Simulation summary

When sulfur replacing silicon at the Shockley partial of 30° character in silicon in Fd-3m, #227 (Burgers vector 1/6⟨112⟩, line along ⟨110⟩, glide plane (111), core structure: glide set, with its core atoms paired along the line, one defect per 15.4 Å of line) is calculated with dielectric-dependent r2SCAN hybrid on r2SCAN geometries (remark: the same calculation in r2SCAN missed its lab check), the binding energy to the dislocation (positive = attractive) for a mid-gap Fermi level, charge state 0 at the core and +1 in the bulk is 1.12 eV.
We ran dielectric-dependent r2SCAN hybrid on r2SCAN geometries on As_Ga at the As core of the perfect 60° dislocation in gallium arsenide in F-43m, #216 (Burgers vector 1/2⟨110⟩, line along ⟨110⟩, glide plane (111), core structure: glide set, with a 5/7 ring and a single period, one defect per 16.0 Å of line) (remark: the same calculation in r2SCAN missed its lab check in Si) and found that its binding energy to the dislocation (positive = attractive) for a mid-gap Fermi level, charge state 0 at the core and +1 in the bulk is 0.92 eV.